{"formula": "hexagonal SmPtAs", "sg": "P63/mmc, no. 194", "xc": "r²SCAN", "ρ [g/cm³]": 11.09, "E_hull (compound itself excluded from the hull) [meV/atom]": -67, "density of states at the Fermi energy [per eV per atom]": 0.26}